Simulation summary

We ran r²SCAN on a Br_Ge center in zinc-blende Ge0.5Si0.5 (modeled as ordered, charge state q = +1) (remark: rough, as its electronic state depends on the k-points; rough, as an atom is too loosely held to be harmonic) and found that its Br self-force constant along the softest principal axis is 1.2 eV/Å², its middle eigenvalue of the on-site force-constant matrix of Br is 1.2 eV/Å² and its on-site spring constant k_max of bromine in the direction of greatest stiffness is 1.7 eV/Å².

When CF3C(O)CC(CF3)O adsorbed on Cu(111) is calculated with RPBE//rev-vdW-DF2 (remark: the same calculation in rev-vdW-DF2 missed its lab check), the formation energy relative to H2O(g), CH4(g), HF(g) and H2(g) is 12.85 eV.

We ran optB88-vdW//rev-vdW-DF2 on the CHOH adsorbate on the Al/Ir-terminated IrAl(110) facet (remark: the same calculation in rev-vdW-DF2 missed its lab check) and found that its energy of formation from CH4(g), H2O(g) and H2(g) is 1.08 eV.

We ran PBE0-D3(BJ) on gaseous WF3 and found that its dipole moment (magnitude) is 0.00 D, its HOMO energy (E_HOMO) is -6.55 eV, its calculated HOMO–LUMO energy gap is 3.79 eV, its zero-point energy is 15.3 kJ mol⁻¹ and its Sm° (T = 298 K) is 318 J/(mol K).